Computed values

Calculations on the surface reaction CH3C(N)NC_ads → CH2C(N)NC_ads + H_ads on RuAl(110), Al/Ru termination with optB88-vdW//rev-vdW-DF2 (remark: not checked against measurements) yield a ΔE_r (each adsorbed species calculated separately) of 0.24 eV.
With LC-ωPBE-D3(BJ)/SMD//B3LYP-D4, we obtain for the Si(SiH3)3–Br + HF reaction in water (Si–Br cleavage, cluster model of Si following a halogen etch) (associative attack at 1 molar etchant, with 3 more water molecules included explicitly) (remark: this method missed its lab check; the change with temperature is unreliable) a log10 of the Eyring rate constant per bond (s⁻¹) at 80 °C and 1 M etchant of 6.8.
With LAK ΔSCF on r²SCAN geometries, we obtain for an O atom (neighbours Zn at 1.96 Å (which has 4 O), Zn at 1.98 Å (4 O), In at 2.14 Å (5 O), In at 2.46 Å (5 O); 3.73 Å from the defect) at an O vacancy (charge +2; the missing O was bonded to 5 Zn; nearest metals Zn at 2.0 Å, Zn at 2.1 Å, Zn at 2.1 Å, Zn at 2.5 Å and Zn at 2.5 Å) in amorphous In-Zn mixed oxide with a molar In-to-Zn ratio of 1:2 (remark: not checked against measurements; a learned potential made the glass; includes a lasting rearrangement of the glass; without the cell's charged background, about 0.2 eV higher per unit of positive charge) an O 1s core-level binding energy shift relative to the O average in the defect-free film of -0.02 eV.
Calculations on an O atom (bonded to 1 In and 2 Ga; to 2 In and 1 Ga without the defect; 3.23 Å from the defect) at an O vacancy (charge +2; the missing O was bonded to 2 In, 1 Ga and 1 Zn; nearest metals Ga at 2.1 Å, In at 2.3 Å, Zn at 2.6 Å, In at 3.1 Å and Zn at 3.3 Å) in amorphous In-Ga-Zn-O (In:Ga:Zn = 1:2:1) with r2SCAN (remark: such values missed their lab check; a learned potential made the glass) yield a ¹⁷O NMR quadrupolar coupling parameter C_Q of -4.80 MHz and an asymmetry η_Q of the quadrupole coupling tensor of 0.82.
With ωB97M-V/SMD//B3LYP-D4 with 12 explicit outer waters, we obtain for [RuI2(H2O)4]+ (solvent: water) (octahedral, one unpaired electron) a net IAO charge on the outer-sphere waters of 0.62 e.
With rev-vdW-DF2//r²SCAN+rVV10, we obtain for the reaction Ge(HCOO)* + HCOOH(g) → Ge(HCOO)2* + H* (on O) at a top Ge atom (originally bonded to 5 O) on GeO2 (rutile, P4₂/mnm, clean (110) surface) (1.43 nm^2 surface supercell) (remark: not checked against measurements; a state may be metastable; sensitive to the slab's thickness) a reaction energy of ligand uptake of -0.03 eV.
With optB88-vdW//rev-vdW-DF2, we obtain for CH3CH2O* on Rh(111) at an acac precoverage of 1.9 nm⁻² (1.57 nm² cell, acac: acetylacetonate) (remark: the same calculation in rev-vdW-DF2 missed its lab check on clean surfaces; the clean surface's cell may differ in width) a shift in adsorption energy vs. the clean surface (positive if weaker) of 0.08 eV.
With LDA, we obtain for a bilayer of GaSe-type Ga2SSe (S-Ga-Ga-Se from the bottom) on HfS2 in AbC AbbA stacking (anion positions in capital letters, lowest plane first, strained to remove the lattice mismatch) (remark: not checked against measurements) an interlayer spacing d (between the facing atomic planes) of 2.846 Å, an electrostatic potential jump from the vacuum below to the vacuum above of 237.9 mV, an ω_shear (rigid layers) of 18.2 cm^-1 and a layer-breathing phonon frequency with the layers treated as rigid of 31.3 cm^-1.
Calculations on aqueous [Ru(NH3)6(H2O)]⁴⁺ (capped trigonal prismatic, singlet) with B3LYP-D4/C-PCM with no outer waters yield a max. harmonic vib. freq. of 3770 cm^-1.
Calculations on an m-HfO2 (001) slab in vacuum (P21/c, 6 cation layers) (2×1 cell, bare, 1 La on Hf sites and 1 F on O sites per 53 Å² cell, dopants in the middle layers) with r²SCAN+rVV10 (remark: not checked against measurements; the k-mesh can miss a band edge) yield an ionization energy (IE) on the side with the higher vacuum energy of 7.41 eV, an ionisation energy I measured to the lower of the slab's two vacuum levels of 7.06 eV, an electron affinity χ on the side with the higher vacuum level of 3.49 eV, an electron affinity relative to the lower of the film's two vacuum levels of 3.14 eV and a calculated band-gap energy (counting any surface states) of 3.92 eV.
Calculations on a C vacancy with added 2 H near the interface of SiO2 on the polar faces of 4H-SiC (distance from interface 1 3.8 Å, within 4H-SiC, (0001) Si-face in contact with SiO2) with r2SCAN (remark: one site in one model; not checked against measurements) yield a binding energy (positive if bound) relative to 2 separate atoms of interstitial H 7.0 Å into the 4H-SiC (Fermi level at the VBM of 4H-SiC) of 2.33 eV, a binding energy (positive if bound) relative to 2 separate atoms of interstitial H 7.0 Å into the 4H-SiC (Fermi level at mid-gap of 4H-SiC) of 5.01 eV and a binding energy (positive if bound) relative to 2 separate atoms of interstitial H 7.0 Å into the 4H-SiC (Fermi level at the CBM of 4H-SiC) of 2.07 eV.
With r²SCAN-D4/SMD//B3LYP-D4, we obtain for the wet-etch step in which H3PO4 in water breaks the Si-N bond of the SiCN cluster model SiF3-N(CH3)SiH3 (associative attack at 1 molar etchant, with 3 more water molecules included explicitly) (remark: this method missed its lab check; no saddle was found, so a constrained structure stands in for it) a ΔG‡ of TS4 measured from the separated reactants at 25 °C (Si–N scission and H transfer) of 4.3 kJ mol⁻¹.
Calculations on a surface N atom (bonded to 5 Ti, and to Hf of the adsorbate; 0.1 Å above the adsorbate-free surface's top heavy atom) beside the adsorbed product of the step Hf(NMe2)3* → Hf(NMe2)2* + NMe2* (earlier: Hf(NMe2)4 dissociates at its bond to NMe2) on pristine TiN (100) facet (adsorbed at an areal density of 0.86/nm²) with r²SCAN+rVV10 (remark: the program warned about the relaxation's electronic state; the product may have lower forms) yield a shortest N–Ti bond of 2.07 Å, a length of the longest nitrogen–titanium bond of 2.25 Å and a N–Hf bond length to the adsorbate of 2.05 Å.
Calculations on the reaction PH3(g) → PH2* + H* (dissociative adsorption) at the two atoms of one dimer (bare Si and bare Si) on otherwise H-covered 3C-SiC(001)-2×1 (1.52 nm² cell) with transition-state theory on RPBE//r²SCAN+rVV10 (remark: r2SCAN+rVV10 missed its lab check on barriers) yield a log10 of the gas-surface reaction rate in s⁻¹ per free site at a reactant gas pressure of 1 Torr and 1100 °C of 2.3, a log10 of the gas-surface reaction rate in s⁻¹ per free site at a reactant gas pressure of 1 Torr and 1350 °C of 2.4, a log10 of the gas-surface reaction rate in s⁻¹ per free site at a reactant gas pressure of 1 Torr and 1600 °C of 2.4 and a log10 of the rate constant in s⁻¹ from the adsorbed state at 1100 °C of 11.4.
With HSE06, we obtain for ZrO2:(Al,H) in the polar Pca2₁ phase, 3.12% cation-site Al and 1.56% anion-site H (cell and ions relaxed to zero stress, single Zr31AlO63H SQS cell) (remark: not checked against measurements) an a of 5.267 Å, a unit-cell dimension along the b axis of 5.044 Å and a lattice constant c of 5.065 Å.
With r2SCAN, we obtain for PtCoO2 (R-3m) (delafossite structure, in shear on (0001) along [01-10], other stresses relaxed) a ΔV/V_0 at shear strain γ = 1.4% of 0.0 %, a ΔV/V_0 at shear strain γ = 3.5% of 0.0 %, a ΔV/V_0 at shear strain γ = 7% of -0.1 %, a ΔV/V_0 at shear strain γ = 10.5% of -0.3 %, a ΔV/V_0 at shear strain γ = 14% of -0.5 % and a ΔV/V_0 at shear strain γ = 17.5% of -0.8 %.